Relaxed structures from a DFT study of Ti on Hf's site next to a vacancy of Hf in HfSiO4 (I41/amd)

They can include metastable forms, forms that only their symmetry keeps from distorting, and reference structures, such as a clean host or a free molecule. Many lattices were held, and may come from another functional. Learned potentials proposed many of the starting structures, and made any amorphous part.

A supercell with the defect (28 Hf, 120 O, 30 Si and 1 Ti atoms, charge -2), relaxed in r2SCAN:
179
Lattice="9.8718 3.2906 8.9562 3.2906 -9.8718 -8.9562 -3.2906 9.8718 -8.9562" pbc="T T T"
O -0.007 0.419 -16.773
Si 0.005 1.627 -15.685
O 1.256 -1.625 -15.246
O 1.22 1.615 -14.609
Hf 3.294 1.652 -14.179
O 3.336 -0.42 -13.755
O 0.09 3.714 -13.138
Si 3.35 -1.625 -12.653
Hf -0.015 1.645 -12.697
O 2.068 1.624 -12.277
O 4.499 1.67 -12.271
O 2.08 -4.932 -12.235
O 2.096 -1.611 -11.61
O 4.549 -1.624 -11.567
Ti -0.026 4.936 -11.36
Si 3.302 -4.923 -11.173
Si 3.28 1.652 -11.199
O 0.004 0.461 -10.788
O 6.562 0.455 -10.79
O -0.042 2.901 -10.847
O 6.576 2.879 -10.757
O 3.295 -6.138 -10.101
O 3.285 -3.71 -10.104
O 3.285 0.453 -10.104
O 3.26 2.878 -10.129
Hf 3.282 -8.204 -9.701
Hf 3.311 -1.634 -9.704
Si 6.575 1.649 -9.696
Si -0.007 1.71 -9.731
Hf 3.254 4.935 -9.708
O 0.669 4.937 -9.416
O 1.214 -1.64 -9.292
O 5.316 4.94 -9.28
O 5.28 -1.666 -9.194
O 5.359 -4.93 -8.645
O 1.211 1.705 -8.647
O 5.349 1.653 -8.624
O 7.777 1.663 -8.603
O -1.178 8.234 -8.618
Hf 3.299 -4.925 -8.208
Si 6.572 -1.652 -8.214
Hf 3.272 1.64 -8.211
Si 6.553 4.94 -8.211
Si -0.276 5.026 -8.115
O 3.294 -7.017 -7.794
O 3.253 -2.863 -7.778
O 3.247 -0.416 -7.778
O 3.202 3.736 -7.833
O 3.197 6.133 -7.823
O 6.599 -2.86 -7.101
O 6.548 -0.433 -7.118
O 6.575 3.721 -7.139
O -0.127 3.752 -7.118
O 6.566 6.155 -7.131
O 0.049 6.18 -7.033
Hf 6.608 -4.94 -6.722
Si 3.28 -1.642 -6.713
Hf 6.59 1.631 -6.721
Hf -0.031 1.65 -6.724
Si 3.25 4.93 -6.724
Hf 0.024 8.248 -6.694
O 2.107 -4.947 -6.309
O 4.529 -4.932 -6.34
O 8.705 1.52 -6.348
O 2.064 1.662 -6.31
O 4.496 1.661 -6.31
O 2.1 8.232 -6.31
O 4.525 8.204 -6.289
O 8.683 -1.502 -5.677
O 4.498 4.931 -5.686
O 8.659 4.929 -5.656
O 2.077 -1.654 -5.622
O 4.504 -1.637 -5.645
O 2.064 4.896 -5.625
Si 3.334 -4.942 -5.25
Hf 6.583 -1.644 -5.246
Si 3.281 1.648 -5.229
Si 9.899 1.623 -5.238
Hf 0.01 4.943 -5.171
Hf 6.582 4.947 -5.222
Si 3.306 8.223 -5.205
O 6.513 -6.157 -4.784
O 6.567 -3.72 -4.788
O 0.025 0.428 -4.798
O 6.582 0.423 -4.821
O 6.613 2.842 -4.826
O 0.014 2.862 -4.81
O 0.032 7.022 -4.762
O 6.69 7.012 -4.796
O 3.38 -3.729 -4.176
O 9.826 -3.728 -4.166
O 3.275 0.428 -4.153
O 9.846 2.85 -4.165
O 3.267 6.978 -4.178
O 3.277 9.466 -4.175
O 9.925 0.431 -4.127
O 3.297 2.857 -4.147
Si 6.531 -4.937 -3.714
Hf 3.279 -1.657 -3.73
Hf 9.88 -1.64 -3.717
Si 0.004 1.649 -3.731
Si 6.595 1.631 -3.736
Hf 3.306 4.946 -3.729
Si 6.681 8.222 -3.66
O 5.376 4.913 -3.357
O 7.801 -1.652 -3.329
O 1.207 -1.632 -3.311
O 5.368 -1.641 -3.325
O 1.222 4.927 -3.296
O 7.793 4.902 -3.347
O 5.332 8.225 -2.842
O 5.366 1.599 -2.677
O 7.816 1.596 -2.669
O 1.217 1.673 -2.65
O 8.048 8.226 -2.742
O 5.32 -4.93 -2.608
O 7.752 -4.946 -2.634
Hf 9.858 -4.939 -2.254
Si 6.582 -1.658 -2.251
Hf 3.296 1.631 -2.244
Hf 9.889 1.659 -2.238
Si 6.583 4.904 -2.24
Hf 3.465 8.228 -2.162
O 3.263 -2.898 -1.885
O 9.86 -2.859 -1.823
O 3.3 -0.461 -1.83
O 9.877 -0.429 -1.813
O 3.302 3.701 -1.826
O 3.299 6.126 -1.84
O 6.572 3.601 -1.258
O 6.57 -2.881 -1.175
O 6.593 -0.456 -1.158
O 6.594 6.024 -1.117
O 6.556 10.423 -1.078
Si 3.3 -1.703 -0.771
Si 3.294 4.924 -0.754
Si 9.87 -1.647 -0.734
Hf 6.589 1.627 -0.749
O 11.055 -4.915 -0.34
O 2.074 1.639 -0.333
O 4.503 1.623 -0.34
O 8.666 1.637 -0.334
O 4.434 8.25 -0.345
O 8.038 8.635 0.249
O 4.521 -1.689 0.309
O 8.65 -1.66 0.336
O 11.086 -1.652 0.342
O 4.482 4.882 0.347
O 8.677 4.933 0.332
Si 3.291 1.642 0.742
Hf 6.575 4.962 0.656
Hf 6.604 11.509 0.652
Hf 6.584 -1.641 0.755
Si 9.878 1.646 0.751
O 6.588 2.843 1.122
O 6.582 0.417 1.176
O 7.111 9.307 1.196
O 6.512 6.772 1.451
O 3.312 0.431 1.823
O 9.87 0.426 1.829
O 3.27 2.85 1.827
O 9.892 2.861 1.827
Si 6.584 1.66 2.231
Hf 9.893 -1.645 2.283
Si 6.639 8.077 2.282
O 5.32 4.796 2.713
O 7.821 4.837 2.701
O 5.366 1.672 3.311
O 7.801 1.654 3.311
O 7.812 8.161 3.411
Si 6.571 4.899 3.725
Hf 9.873 1.634 3.754
O 9.977 -0.437 4.164
O 6.584 3.718 4.853
Hf 6.584 1.629 5.23
O 8.657 1.66 5.633
O 8.648 4.973 6.294
Si 9.862 1.66 6.739
O 9.869 2.948 7.756
